DFT results

orthorhombic MoO₃ (100) on cubic SrTiO₃ (110) by r²SCAN+rVV10 -> work of separation 0.33 J/m², shortest distance across 2.71 Å, interface dipole 0.21 eV
hexagonal PtSb (101̄0) on hexagonal PtSn (101̄0) by r²SCAN+rVV10 -> work of separation 2.17 J/m², shortest distance across 2.73 Å, contact potential 0.08 eV
interface between Ru (0001) and LaAlO₃ (101̄4) by r²SCAN+rVV10 (remark: this method failed a lab check: a work of adhesion's change between two substrates) -> work of separation 1.47 J/m², work of adhesion (at most twice the metal's surface energy) 1.47 J/m², contact angle 123 degrees
Pnma Co2Si(001) on R-3 MgPdF6(01-12) by r²SCAN+rVV10 (remark: this method failed a lab check: work of separation) -> work of separation 2.88 J/m²
monoclinic As₂Te₃ (100) on hexagonal GaN (101̄0) by r²SCAN+rVV10 -> work of separation 0.38 J/m², shortest distance across 2.59 Å, interface dipole -0.51 eV
cubic TiN (100) on orthorhombic PbCl₂ (100) by r²SCAN+rVV10 (remark: this method failed a lab check: work of separation) -> work of separation 0.66 J/m²
orthorhombic PtGe (011) on rhombohedral PdCoO₂ (011̄5) by r²SCAN+rVV10 -> work of separation 2.26 J/m², shortest distance across 1.88 Å, contact potential 0.60 eV
hexagonal Nb₃Te₄ (101̄0) on orthorhombic Na₂PtO₂ (001) by r²SCAN+rVV10 (remark: this method failed a lab check: work of separation) -> work of separation 0.85 J/m²
hexagonal TaB₂ (101̄1) on rhombohedral Ga₂O₃ (0001) by r²SCAN+rVV10 (remark: this method failed a lab check: work of separation) -> work of separation 1.24 J/m²
interface between Cu (111) and CaSnO₃ (001) by r²SCAN+rVV10 (remark: this method failed a lab check: a work of adhesion's change between two substrates) -> work of separation 1.44 J/m², work of adhesion (at most twice the metal's surface energy) 1.44 J/m², contact angle 103 degrees
face-centered cubic Pt (100) on orthorhombic AlGaN₂ (010) [wurtzite (10-10)] by r²SCAN+rVV10 (remark: this method failed a lab check: work of separation) -> work of separation 3.00 J/m²
interface between Ru (0001) and LaInO₃ (100) by r²SCAN+rVV10 (remark: this method failed a lab check: a work of adhesion's change between two substrates) -> work of separation 2.02 J/m², work of adhesion (at most twice the metal's surface energy) 2.02 J/m², contact angle 112 degrees
interface between TiAl (101) and ZrSi₂ (111) by r²SCAN+rVV10 (remark: this method failed its lab check) -> work of separation 3.02 J/m², work of adhesion (at most twice the metal's surface energy) 3.02 J/m², contact angle 62 degrees
cubic ZnSe (111)A on rhombohedral Bi₂Se₃ (0001) by r²SCAN+rVV10 -> work of separation 0.38 J/m², shortest distance across 2.79 Å, interface dipole 0.37 eV
Fm-3m Pt(111) on P63mc InN(0001)A by r²SCAN+rVV10 (remark: this method failed a lab check: work of separation) -> work of separation 3.20 J/m²
P4/mmm TiAlN2(001) [rock salt (100)] on P63/mmc Pm(0001) by r²SCAN+rVV10 -> work of separation 1.89 J/m², shortest distance across 2.73 Å, contact potential -1.52 eV
Pt(111) on CdF2(111) (fluorite structure) by r²SCAN+rVV10 (remark: this method failed a lab check: a work of adhesion's change between two substrates) -> work of separation 0.72 J/m², work of adhesion (at most twice the metal's surface energy) 0.72 J/m², contact angle 131 degrees
M-GdNbO₄ (110) on rhombohedral CaSnF₆ (011̄2) by r²SCAN+rVV10 -> work of separation 0.80 J/m², shortest distance across 2.31 Å, interface dipole -1.48 eV
Zr₅As₂Te₄ in bilayer form by r²SCAN+rVV10 (remark: this method failed a lab check: work of separation) -> work of separation 0.382 J/m²
tetragonal Pt₂Si (101) on cubic Laves phase YRh₂ (111) by r²SCAN+rVV10 -> work of separation 3.38 J/m², shortest distance across 2.57 Å, contact potential 1.29 eV
cubic LaPd₃ (100) on TaN (101̄0) [P6̄m2] by r²SCAN+rVV10 -> work of separation 2.34 J/m², shortest distance across 2.12 Å, contact potential -0.52 eV
hexagonal NbAu₂ (101̄0) on hexagonal InN (101̄0) by r²SCAN+rVV10 (remark: this method failed a lab check: work of separation) -> work of separation 3.03 J/m²
interface between In (101) and TiSi-terminated Ti₅Si₃ (0001) by r²SCAN+rVV10 -> work of separation 1.73 J/m², work of adhesion (at most twice the metal's surface energy) 1.03 J/m², contact angle 0 degrees, spacing 2.31 Å
tetragonal PdHg (111) on tetragonal SnO (001) by r²SCAN+rVV10 (remark: this method failed a lab check: work of separation) -> work of separation 1.29 J/m²
P4/mmm FePt(100) on Pm-3m KHgF3(110) by r²SCAN+rVV10 (remark: this method failed a lab check: work of separation) -> work of separation 2.58 J/m²
cubic HfRu (100) on tetragonal AgLaOS (001) by r²SCAN+rVV10 (remark: this method failed a lab check: work of separation) -> work of separation 3.06 J/m²
tetragonal MnIr (112) on orthorhombic Bi₂SiO₅ (110) by r²SCAN+rVV10 (remark: this method failed a lab check: work of separation) -> work of separation 1.90 J/m²
Fd-3m TiW(110) [bcc (110)] on I41/amd LuVO4(100) by r²SCAN+rVV10 (remark: this method failed a lab check: work of separation) -> work of separation 2.34 J/m²
rock-salt NbN (100) on tetragonal CuAl₂ (101) by r²SCAN+rVV10 -> work of separation 1.70 J/m², shortest distance across 1.92 Å, contact potential -1.46 eV
I41/amd HfSiO4(100) on Immm Sr2PdO3(101) by r²SCAN+rVV10 -> work of separation 0.81 J/m², shortest distance across 1.92 Å, interface dipole 2.88 eV
Fm-3m HfN(100) on Ia-3 La2O3(110) by r²SCAN+rVV10 (remark: this method failed a lab check: work of separation) -> work of separation 1.37 J/m²
tetragonal CdSiAs₂ (110) on tetragonal ZnSnP₂ (110) by r²SCAN+rVV10 -> work of separation 1.68 J/m², shortest distance across 2.28 Å, interface dipole -0.14 eV